First-principles data

Calculations on an O atom (neighbours Ga at 1.90 Å (which has 4 O), In at 2.06 Å (4 O), In at 2.14 Å (6 O); 2.94 Å from the defect) at an O vacancy holding one H (charge +1; as H on metal; the missing O was bonded to 1 In, 1 Ga and 1 Zn; nearest metals Ga at 1.8 Å, In at 2.3 Å, Zn at 2.6 Å, Ga at 3.3 Å and Zn at 3.5 Å) in amorphous In-Ga-Zn-O (In:Ga:Zn = 2:1:1) with r2SCAN ΔSCF (remark: not checked against measurements; a learned potential made the glass; without the cell's charged background, about 0.2 eV higher per unit of positive charge) yield a XPS chemical shift ΔEb of the O 1s level relative to its mean in the defect-free film of 0.10 eV.

Calculations on an O atom (bonded to 1 Ga and 2 Zn; 2.54 Å from the defect) at an O vacancy (charge 0; the missing O was bonded to 2 Ga and 1 Zn; nearest metals Ga at 1.4 Å, Ga at 1.6 Å, Zn at 2.2 Å, Ga at 3.3 Å and In at 3.3 Å) in low-density a-InGaZnO4 model with ρ = 5.24 g·cm⁻³ with r²SCAN (remark: not checked against measurements; a learned potential made the glass; with the core hole its sign may differ) yield an initial-state O 1s core-level shift (CLS) from the mean O binding energy in the defect-free film of -0.06 eV and an initial-state oxygen 1s core-electron binding energy minus that of the same atom without the defect of 0.14 eV.